Computed values

HfSnO4 in Cmmm; DFT (r2SCAN); lowest optical phonon at the zone centre (negative if imaginary): 121.2 cm⁻¹; mean lattice thermal conductivity at 300 K: 32.54 W/(m K); mean lattice thermal conductivity at 300 K with a single isotope of each element: 33.15 W/(m K)
Ca5SSe4 in Immm; DFT (PBEsol); volume: 24.7 Å³ per atom
orthorhombic GeGa₂O₄ in #40; RS-DDH; theoretical band gap: 5.62 eV
Ni2CuGa3 in P-3m1; DFT (r2SCAN); lowest optical phonon at the zone centre (negative if imaginary): 88.73 cm⁻¹
monoclinic Al₄CaO₇ in #15; SCAN+rVV10 (remark: doubtful: it includes the strain energy of another functional's geometry); formation energy: -3.44 eV per atom; vs experiment: formation enthalpy = -4004 kJ/mol (298 K)
tetragonal Fe₂CaSi₂ in #139, uniaxially strained by +2% along [100], zero transverse strain; PET-OMat-S (machine-learned potential); energy relative to the unstrained cell: 3.368 meV/atom; uniaxial stress, positive in tension: 3.521 GPa
monoclinic Y₄Se₃STe₂ in #5; PET-MAD-S 1.6 (machine-learned potential); formation energy: -2.07 eV per atom
Fe3CoB2 in Fmm2; DFT (PBEsol); lowest optical phonon at the zone centre (negative if imaginary): 188.9 cm⁻¹
tetragonal CuIr₂Mo in #123; r2SCAN+rVV10; formation energy: -0.12 eV per atom
rhombohedral Lu₄Sr₂BaO₉ in #146; DFT (r2SCAN); hole mass (harmonic mean over directions): 1.211 m_e; highest zone-centre vibration of the computed cell: 696.4 cm⁻¹; energy of mixing from Ba3Lu4O9 and Sr3Lu4O9 in the R3 structure: -12.62 meV/atom
hexagonal CuAgK₂Te₂ in #187; DFT (r2SCAN); volume: 30.4 Å³ per atom
cubic Ar in #223, under 3 GPa pressure; vdW-DF2; volume: 28.4 Å³ per atom
RuNiCuAl3 in P4mm; DFT (PBEsol); density of states within about 0.2 eV of the Fermi level: 0.384 states/eV per atom; shear modulus (Hill average): 86.33 GPa; Young's modulus (Hill average): 221.1 GPa; elastic constant C11: 250.6 GPa; elastic constant C12: 122.0 GPa; elastic constant C13: 135.2 GPa
AgCr2BiBr8 in I422; PBEsol+U (remark: not the ground state); magnetic moment: 0.67 μB per atom
triclinic Al₄TeSe₃At₄ in #1; r2SCAN+D4 (remark: doubtful: it includes the strain energy of another functional's geometry); energy of mixing from AlSeAt and AlTeAt in the C2/m structure: 5.639 meV/atom
triclinic RuFrCl₂F₄ in #2; DFT (r2SCAN) (remark: not the ground state); magnetic moment: 0.38 μB per atom
monoclinic NbMg₂N₃ in #15; DFT (r2SCAN); highest zone-centre vibration of the computed cell: 795.2 cm⁻¹
rhombohedral ZnMgSe₂ in #160, biaxial ε∥ = +1.5%, (0001) plane; DFT (PBEsol); energy relative to the unstrained cell: 3.208 meV/atom; mean in-plane stress, positive in tension: 1.460 GPa
Ba2SnOS3 in Immm; DFT (r2SCAN); volume: 24.3 Å³ per atom
monoclinic Fe₂MgO₃ in #12, under 4.5 GPa pressure; DFT (r2SCAN) (remark: not the ground state); highest zone-centre vibration of the computed cell: 551.2 cm⁻¹; largest spin moment on one atom: 3.480 μB
orthorhombic ZnCd₃SeTe₃ in #25; DFT (r2SCAN); hole mass (harmonic mean over directions): 0.222 m_e
rhombohedral Sr₂BN₂I in #166; DFT (r2SCAN); density: 4.016 g/cm³; mean distance to the nearest neighbour: 2.100 Å; lattice constant a: 4.184 Å; lattice constant c: 27.89 Å; mean distance from the I site to its 6 nearest neighbours: 3.484 Å; vs experiment: Sr2BN2I (monoclinic): density = 3.936 g/cm³ (calculated from X-ray cell)
tetragonal SnTi₂Mg in #123, lattice fixed to that of MgSc₂Sn; WC (remark: doubtful); density of states within about 0.2 eV of the Fermi level: 1.389 states/eV per atom; mean Fermi velocity: 2.237 10⁵ m/s; largest spin moment on one atom: 0.000 μB
HfCu4Au in F-43m; hybrid DFT (HSE06); lowest optical phonon at the zone centre (negative if imaginary): 97.00 cm⁻¹